compound & symmetry & functional & Fermi-level density of states [per eV per atom] \\
\hline
Y2NiIrAl & #44 & r2SCAN & 0.74 \\
tetragonal ordered Sr$_{0.95}$Ca$_{0.05}$ & P4/mmm, no. 123 & r2SCAN & 0.69 \\
orthorhombic protactinium osmium silicide Pa$_2$OsSi$_2$ & Immm, no. 71 & r2SCAN & 1.03 \\
Nb2MnIr5 & Amm2 & r2SCAN & 0.37 \\